Computed values

r2SCAN gives magnesium orthotitanate in Pnma a density of 3.41 g/cm³, an energy above competing phases of 68 meV/atom and a cohesive energy of 5.88 eV/atom. Measurements on Mg2TiO4 (Fd-3m) find a density of 3.52 g/cm³ (293 K).